formula  symmetry  system  method  ΔE_f [eV/atom]  measured
Sr3SnS4  Pmmm  -  DFT (r2SCAN)  -1.9  -
cubic KBa2IO6  Fm-3m  -  DFT (r2SCAN)  -1.9  -
tetragonal TiPd  P4/nmm  NM calculation  DFT (r2SCAN)  -0.5  -
orthorhombic Ti3Ni3Zn2Ga  Amm2  -  DFT (r2SCAN)  -0.4  -
chalcopyrite-type LiPN2  -  -  r2SCAN+rVV10  -1.0  -
orthorhombic LaY2Pt  Pnma  -  DFT (r2SCAN)  -0.7  -
MnSb2O6  P321  -  r2SCAN+U  -1.8  -
LaGaO3  Pm-3m  -  hybrid DFT (HSE06)  -2.7  -
triclinic NaSrP3O9·3H2O  P-1  -  r2SCAN0  -2.0  -
monoclinic tetraphosphorus hexasulfide  P2_1/m  -  r2SCAN+D4  -0.2  P2S3 (phase not stated): formation enthalpy -19.2 kcal/mol (298 K)
monoclinic Sb4Te3Se3  Cm  -  r2SCAN+rVV10  -0.2  -
tetragonal CaFe4Al8  I4/mmm  -  DFT (r2SCAN)  -0.3  -
orthorhombic TaMoB2  Amm2  -  DFT (r2SCAN)  -0.7  -
orthorhombic La2TcN3  Immm  NM calculation  DFT (r2SCAN)  -1.2  -
tetragonal TiAu4  I4/m  -  DFT (r2SCAN)  -0.3  -
orthorhombic NbNiAl  Imma  -  DFT (r2SCAN)  -0.5  -
Ti6InSb  Pm-3  -  DFT (r2SCAN)  -0.3  -
tetragonal La4Si2O7Se3  I4_1/amd  -  hybrid DFT (HSE06)  -3.0  -
Al2Si2O7  C2/c  -  r2SCAN+rVV10  -3.2  Al2Si2O7 (metakaolinite): formation enthalpy -3341 kJ/mol (298 K)
orthorhombic LaAsTe  Pnma  -  r2SCANh  -1.6  -
CuCd2GaTe4  I-42m  -  r2SCAN+rVV10  -0.4  -
α-manganese dioxide  -  -  hybrid DFT (HSE06)  -1.6  MnO2 (pyrolusite, P42/mnm): formation enthalpy -520 kJ/mol, or -1.796 eV/atom (298 K)
monoclinic Ti3MnB4  Pm  -  DFT (r2SCAN)  -0.8  -
tetragonal GeSiO4  I-4  -  DFT (r2SCAN)  -2.4  -
monoclinic Ba(ClO3)2·H2O  C2/c  -  DFT (r2SCAN)  -0.9  formation enthalpy -1066.5 kJ/mol for Ba(ClO3)2(H2O), or -0.92113 eV/atom (298 K)
orthorhombic SrCa(CO3)2  Pmc2_1  -  DFT (r2SCAN)  -2.4  -
Mn3Zn11  Immm  -  DFT (r2SCAN)  0.0  -
rhombohedral Sr2CrOsO6  R-3  -  DFT (r2SCAN)  -2.4  -
orthorhombic Ba3MoN4  Pbca  -  DFT (r2SCAN)  -1.1  -
LiV3O6  P1  -  r2SCAN+U+rVV10  -2.5  -
orthorhombic Zr3HgO  Cmcm  -  DFT (r2SCAN)  -1.3  -
marcasite-type chromium diantimonide  -  -  DFT (r2SCAN)  -0.1  -